Simulation summary

HSE06 on r2SCAN+rVV10 geometries predicts that ZrO₂ in the monoclinic P21/c phase, anion-doped with Se on 3.12% of anion sites (Zr₃₂O₆₂Se₂ supercell, zero stress) (remark: not checked against measurements) has a calculated band gap Eg (counting any defect levels) of 3.70 eV.
DFT-HSE06 gives monoclinic (P21/c) ZrO2 with Y on 6.25% of the cation sites and V on 6.25% of the cation sites (stress-free, one quasi-random Zr28Y2V2O64 cell) (remark: not checked against measurements) a calculated band gap Eg (counting any defect levels) of 3.57 eV.
HSE06 on r2SCAN+rVV10 geometries gives Y:HfO₂ in the antipolar Pbca phase, 6.25 cation% Y, with compensating V_O on 1.56% of O sites (epitaxial constraint: polar phase (111), biaxial strain -3%, orientation of lowest energy for this phase, 1 SQS, Hf₃₀Y₂O₆₃) (remark: not checked against measurements) a calculated band gap Eg (counting any defect levels) of 5.48 eV.
HSE06 on r2SCAN+rVV10 geometries gives Er-doped polar orthorhombic Hf₀.₅Zr₀.₅O₂ (Pca2₁) with Er on 6.25% of cation sites and charge-compensating vacancies on 1.56% of O sites ((001) film, +2% biaxial strain, Hf₁₅Zr₁₅Er₂O₆₃ SQS cell, homogeneous polarization switching with polar and spacer layers interchanged) (remark: 4f levels left out) a calculated band gap Eg (at the transition state) of 4.93 eV.
HSE06 on r2SCAN+rVV10 geometries predicts that wurtzite-type Zn₀.₆₇Mg₀.₃₃O containing Ti at 4.17% of cation sites and charge-balancing cation vacancies at 4.17% of cation sites (no applied stress, one SQS realization with cell contents Zn₂₈Mg₁₆Ti₂O₄₈) (remark: this method missed its lab check) has a calculated band gap Eg (counting any defect levels) of 3.36 eV.
HSE06 on r2SCAN+rVV10 geometries gives polar o-phase ZrO₂ (Pca21, No. 29) with anion-site fractions of 3.12% N and 3.12% F (Zr₃₂O₆₀N₂F₂ supercell, zero stress) (remark: not checked against measurements) a calculated band gap Eg (counting any defect levels) of 5.18 eV.
HSE06 on r2SCAN+rVV10 geometries predicts that a parallel bilayer of H-WTe2 on HfS2 in AbC BcB stacking (stacking notation starts at the bottom, capitals mark anions, common in-plane lattice imposed on the layers) (remark: not checked against measurements; rough, as the gap is nearly or fully closed) has a calculated band gap Eg of 0.08 eV.
HSE06 on r2SCAN+rVV10 geometries gives anatase TiO2 with 1 Bi for Ti and 1 interstitial H in 16 formula units (lowest arrangement found, stress-free, space group Pm) (remark: not checked against measurements) a calculated band gap Eg of 2.49 eV.
rev-vdW-DF2 gives monolayer AlSe (GaSe type) on monolayer ZrS₂, parallel-stacked, AbC BccB (stacking notation starts at the bottom, capitals mark anions, common in-plane lattice imposed on the layers) (remark: not checked against measurements) a calculated band gap Eg of 0.70 eV.
DFT-PBEsol gives a perovskite CaTiO₃/CaHfO₃ (111) superlattice (2/2 periodicity in cation planes, stress-free cell of Pc symmetry) (remark: not checked against measurements) a calculated band gap Eg of 2.91 eV.
rev-vdW-DF2 gives PtSSe(S-Pt-Se)/HfS₂ in AbC BcA stacking, PtSSe on top and its atoms listed from the bottom (stacking notation starts at the bottom, capitals mark anions, common in-plane lattice imposed on the layers) (remark: not checked against measurements) a calculated band gap Eg of 0.93 eV.
HSE06 on r2SCAN+rVV10 geometries gives P42/nmc-phase Hf₀.₅Zr₀.₅O₂ whose cation sites are 6.25% Tb and whose O sites are 1.56% vacant, the vacancies compensating the dopant (no applied stress, one SQS realization with cell contents Hf₁₅Zr₁₅Tb₂O₆₃) (remark: not checked against measurements; 4f levels left out) a calculated band gap Eg (counting any defect levels) of 5.80 eV.
HSE06 on r2SCAN+rVV10 geometries predicts that Li:HfO₂ in the antipolar Pbca phase, 6.25 cation% Li, with compensating V_O on 4.69% of O sites (no applied stress, one SQS realization with cell contents Hf₃₀Li₂O₆₁) (remark: not checked against measurements) has a calculated band gap Eg (counting any defect levels) of 5.59 eV.
DFT-HSE06 predicts that tetragonal P42/nmc Hf₀.₅Zr₀.₅O₂ co-doped with Al on 6.25% of cation sites and H on 3.12% of anion sites (no applied stress, one SQS realization with cell contents Hf₁₅Zr₁₅Al₂O₆₂H₂) (remark: not checked against measurements; the tetragonal cell is distorted, and is tetragonal only on average) has a calculated band gap Eg (counting any defect levels) of 5.59 eV.
HSE06 on r2SCAN+rVV10 geometries predicts that the polar Pca2₁ phase of Hf₀.₅Zr₀.₅O₂ with 12.5 cat.% Ce ((001) film, 0% biaxial strain, Hf₁₄Zr₁₄Ce₄O₆₄ SQS cell, homogeneous polarization switching with polar and spacer layers interchanged) has a calculated band gap Eg (at the transition state) of 4.05 eV.
HSE06 on r2SCAN+rVV10 geometries predicts that Ge/Ti co-substituted Pca2₁ ZrO₂ (Ge on 3.12% of cation sites, Ti on 3.12% of cation sites) (σ = 0, Zr₃₀GeTiO₆₄ SQS (one configuration), homogeneous P reversal through P4_2/nmc) has a calculated band gap Eg (at the transition state) of 4.88 eV.